Calculated properties

intermetallic RuIr5 (space group Cmmm) | r2SCAN meta-GGA | elastic constant (C11): 633 GPa | elastic constant (C12): 245 GPa | elastic constant (C13): 245 GPa | elastic constant (C22): 630 GPa | elastic constant (C23): 244 GPa | elastic constant (C33): 633 GPa
Hf2SbSe6 (space group C2/m) | r2SCAN+rVV10 | colour CIELAB (L*): 62 | colour CIELAB (a*): 7 | colour CIELAB (b*): -2 | colour CIELAB (C*): 7
Na2LiZnCl5 (sodium lithium zinc chloride) (space group Cmc2_1) | r2SCAN meta-GGA | volume: 22 Å³/atom
VSe2O6 (space group P2_1/c) | r2SCAN+U | net magnetic moment: 0.1 μB/atom
Sr2Pb2CuFeO6 (space group Pnc2) | r2SCAN+U | distance to the next valence band of its spin: 0.00 eV
calcium iodide (space group P-3m1) | r2SCAN+rVV10 | distance to the next valence band: 0.17 eV
Y2Rh3Sb (space group P63/mmc) | r2SCAN meta-GGA | states at Fermi level with spin-orbit coupling: 0.45 per eV per atom
intermetallic Th2Ru2Tl (space group Cmmm) | r2SCAN meta-GGA | plasma frequency: 4.41 eV | rms Fermi velocity: 5.12 ×10⁵ m/s | resistivity times mean free path: 13.6 ×10⁻¹⁶ Ω m² | lowest plasma frequency: 2.84 eV | highest plasma frequency: 5.41 eV | resistivity times mean free path along best axis: 9.53 ×10⁻¹⁶ Ω m²
Pt2Te (platinum telluride) (space group Cmcm) | r2SCAN+rVV10 | plasma frequency: 3.66 eV | rms Fermi velocity: 4.14 ×10⁵ m/s | resistivity times mean free path: 17.1 ×10⁻¹⁶ Ω m² | lowest plasma frequency: 2.88 eV | highest plasma frequency: 4.26 eV | resistivity times mean free path along best axis: 12.6 ×10⁻¹⁶ Ω m²
CuRb2HCl6 (space group I4/mmm) | r2SCAN+rVV10 | electrons per atom (filled shells, Cl 3p): 5.5 | band centre from the valence band top (filled shells, Cl 3p): -1.56 eV
intermetallic Sc6PdCu5 (space group Cmmm) | r2SCAN meta-GGA | formation energy: -0.4 eV/atom
intermetallic Ba2NiIr (space group R3m) | r2SCAN+rVV10 | net spin moment (with spin-orbit coupling): 0.68 μB per formula unit
Dy9Sb5O5 (space group P4/n) | r2SCAN meta-GGA | width of hyperbolic range: 0.38 eV | mean interband ε2 from 800 to 2500 nm: 2.8
intermetallic VPtGa (space group P2_1/m) | r2SCAN meta-GGA | resistivity times mean free path along worst axis: 24.7 ×10⁻¹⁶ Ω m²
Pd4B (palladium boride) (space group I4_1/amd) | r2SCAN meta-GGA | mean Bader charge (Pd): -0.11 e | mean Bader charge (B): 0.46 e
ZnLi2N2H2 (space group Pbcn) | r2SCAN shifted to the HSE06 gap | refractive index at long wavelengths: 1.93 | electronic permittivity: 3.73 | refractive index at 589 nm: 1.99 | birefringence at long wavelengths: 0.095 | birefringence at 589 nm: 0.123 | Abbe number: 20